Simulation summary

[LDA+U] marcasite-type FeSe2 (space group Pnnm), +2% biaxial strain in the (010) plane: lowest zone-center optical phonon frequency (negative if imaginary) = 142.3 1/cm
[LDA] WMoS₄ (space group P6̄m2, no. 187), (0001) in-plane biaxial strain of +1%: lowest zone-center optical phonon frequency (negative if imaginary) = 34.04 1/cm